{"compound": "ordered Sn0.25Si0.75", "space_group": "P3m1, #156", "system": "neutral Sn-site vacancy, 36-atom cell, Si-rich", "method": "MACE-MPA-0 (machine-learned potential)", "E_f [eV]": 2.1}